## NiCu3 [Pmmn], (001) surface, 8.6 Å film
r²SCAN+rVV10 results
calculated E_g: 0.00 eV
expt.: bulk Cu0.75Ni0.25 (alloy, Fm-3m): band gap 0 eV (metallic, no gap)

## zirconium triselenide (ZrSe3) [P21/m, No. 11], substitutional iron impurity at the zirconium site, 1 out of 8
r²SCAN+rVV10 results
total magnetic moment per cell: 4 μ_B
maximum spin magnetic moment on a single atom: 3.443 μ_B

## Hf3GeO8 [I-42m], Lu substituting for Hf (8-fold site), 1 in 12
MACE-MPA-0 (machine-learned potential) results
substitution energy: 1.32 eV

## F4 Li1 Mn1(010) slab [P21/c, No. 14], film thickness 9.3 Å
LDA+U results
maximum spin magnetic moment on a single atom: 3.746 μ_B